Calculated properties

compound & symmetry & method & result \\
\hline
NiS$_3$O$_9$ & No. 9 & r²SCAN+U & average atomic basin volume of nickel from Bader analysis 8.9 Å3; average atomic basin volume of sulfur from Bader analysis 7.1 Å3; average atomic basin volume of oxygen from Bader analysis 15.9 Å3 \\
Mg$_2$Pd$_5$Pt$_5$ & No. 12 & r2SCAN & perceptual lightness L* 86; color coordinate a* 0.00; b* value 4; CIELAB chroma C* 4 \\
Mg$_8$Ir$_2$Sn & No. 71 & r2SCAN & imaginary part of the dielectric constant due to interband transitions at 0.5 eV 91; imaginary part of the dielectric constant due to interband transitions at 0.75 eV 61; imaginary part of the dielectric constant due to interband transitions at 1 eV 41; imaginary part of the dielectric constant due to interband transitions at 1.25 eV 29; imaginary part of the dielectric constant due to interband transitions at 1.5 eV 23; imaginary part of the dielectric constant due to interband transitions at 2 eV 16 \\
NaWBr$_6$ & No. 15 & r²SCAN+U+rVV10 & m$_e$* 1.60 m0 \\
KCr$_3$S$_3$ & No. 176 & r2SCAN & m$_e$* in the ab plane 10 m0; conduction-band effective mass along c 0.47 m0 \\
Ho$_2$Cu$_2$In & No. 127 & r2SCAN & density of electronic states at ε$_F$ 0.75 per eV per atom \\
Ti$_3$Co$_2$Si$_4$ & No. 12 & r2SCAN & total magnetic moment per atom 0.00 μ_B/atom \\
Rh5Pt12Ag & C2/m & r2SCAN & average atomic basin volume of rhodium from Bader analysis 13.6 Å3; average atomic basin volume of platinum from Bader analysis 15.8 Å3; average atomic basin volume of silver from Bader analysis 13.4 Å3 \\
LuRuGa2 & P21/m & r2SCAN & plasma frequency ω$_p$ 3.55 eV; square root of the mean-square Fermi velocity 4.42 ×10⁵ m/s; bulk resistivity × electron mean free path 18.3 ×10⁻¹⁶ Ω m²; ω$_p$,min 3.16 eV; maximum plasma frequency 4.18 eV; ρ$_{0λ}$ along the best axis 12.8 ×10⁻¹⁶ Ω m² \\
NaSbSeS & No. 160 & r²SCAN shifted to the HSE06 gap & n$_∞$ 3.23; high-frequency dielectric constant ε$_∞$ 10.4; refractive index at 589 nm 4.06; optical birefringence (λ → ∞) 0.361; Δn at 589 nm 0.979; threshold energy for direct absorption of 1 per micrometer 1.87 eV \\
CoGaAl & Pnma & r2SCAN & shortest Co–Al bond length 2.39 Å; shortest Co–Ga bond length 2.39 Å \\
Sr$_2$YBiO$_6$ & No. 12 & r²SCAN shifted to the HSE06 gap & n$_∞$ 1.97; high-frequency dielectric constant ε$_∞$ 3.87; refractive index at 589 nm 2.02; optical birefringence (λ → ∞) 0.022; Δn at 589 nm 0.023; constringence 26 \\